Calculated properties

## Mo2V2S7Te (P3m1), neutral S vacancy (site 6 of 7), 36-atom cell, from the pure elements
PET-OMat-S (machine-learned potential) results
remark: doubtful: it includes the strain energy of another functional's geometry
formation enthalpy: 1.40 eV

## LuH3 (P-3c1), neutral H vacancy (next to 9 H and 3 Lu), 24-atom cell, H-rich
SevenNet-l3i5 (machine-learned potential) results
remark: doubtful
formation enthalpy: 0.75 eV